Calculated properties

Compound & Space group & Theory & Total magnetic moment per atom [μB/atom] \\
\hline
NiPd$_3$S & R$\bar{3}$c & r2SCAN & 0.0 \\